At the harmonic transition-state theory on r2SCAN+rVV10//rev-vdW-DF2 level, the reaction MoH2Cp2* → MoH2(Cp)* + (Cp)* on Mo(110) precovered with 11.4 NH per nm² (slab cell with a surface area of 1.75 nm²) (remark: the same calculation in rev-vdW-DF2 missed its lab check on clean surfaces' barriers; may be too fast, as any rise to the separated fragments isn't counted) shows a log10 of the reaction probability per collision from the gas (300 °C, if the layer doesn't block it) of -12.6.
According to harmonic transition-state theory on rev-vdW-DF2, the reaction Ru(C6H6)(tmm)* → Ru(tmm)* + C6H6* on Ru(0001) precovered with 7.5 NH per nm² (1.59 nm² cell, tmm: trimethylenemethane) (remark: this method missed its lab check on clean surfaces' barriers; the layer has a lower arrangement that the search missed; the path may rise further; any barrier to entering the layer is left out; only an estimate, as no saddle converged; may be too fast, as any rise to the separated fragments isn't counted) has a log10 of the reaction probability per collision from the gas (300 °C, if the layer doesn't block it) of -5.3.
At the harmonic transition-state theory on rev-vdW-DF2 level, the conversion of adsorbed Rh(acac)3 into adsorbed Rh(CH₃C(O)CHC(CH₂)O)(acac)2 plus adsorbed H on Rh(211) covered beforehand with 5.6 CO per nm² (1.78 nm² cell, acac: acetylacetonate) (remark: this method missed its lab check on clean surfaces' barriers; any barrier to entering the layer is left out; may be too fast, as any rise to the separated fragments isn't counted) shows a log10 of the reaction probability per collision from the gas (300 °C, if the layer doesn't block it) of 0.0.
According to harmonic transition-state theory on optB88-vdW//rev-vdW-DF2, the reaction Al(CH3)2Cl* → Al(CH3)Cl* + CH3* on Al/Sc-terminated Al3Sc(111) precovered with 5.2 I per nm² (1.16 nm² cell) (remark: the same calculation in rev-vdW-DF2 missed its lab check on clean surfaces' barriers; the layer rearranges into a higher form than its reference, and a lower one may exist; any barrier to entering the layer is left out; may be too fast, as any rise to the separated fragments isn't counted) has a log10 of the reaction probability per collision from the gas (300 °C, if the layer doesn't block it) of -5.1.
At the harmonic transition-state theory on RPBE//rev-vdW-DF2 level, the reaction SiH(CH3)3* → SiH(CH3)2* + CH3* on Ir(111) precovered with 7.8 Cl per nm² (1.03 nm² cell) (remark: the saddle has no imaginary mode on a rigid slab; the layer rearranges into a higher form than its reference, and a lower one may exist; the search may have missed a lower arrangement of the layer; the saddle is mainly another motion than the bond's breaking; may be too fast, as any rise to the separated fragments isn't counted) shows a log10 of the reaction probability per collision from the gas (300 °C, if the layer doesn't block it) of -41.2.
According to harmonic transition-state theory on RPBE//rev-vdW-DF2, the reaction NiCp(NO)* → Ni(Cp)* + NO* on Ni/Si-terminated NiSi(111) precovered with 5.2 Cl per nm² (slab cell with a surface area of 1.16 nm²) (remark: the layer rearranges into a higher form than its reference, and a lower one may exist; the search may have missed a lower arrangement of the layer; may be too fast, as any rise to the separated fragments isn't counted) has a log10 of the reaction probability per collision from the gas (300 °C, if the layer doesn't block it) of -15.0.
According to harmonic transition-state theory on RPBE//rev-vdW-DF2, the reaction Ti(N(CH3)2)3(Cp)* → Ti(cyclo[CCHCHCHCH])(N(CH3)2)3* + H* on Si-terminated C54-TiSi2(111) precovered with 17.6 Ti per nm² (slab cell with a surface area of 1.82 nm²) (remark: the program warned about an electronic state; may be too fast, as any rise to the separated fragments isn't counted) has a log10 of the reaction probability per collision from the gas (300 °C) of 0.0.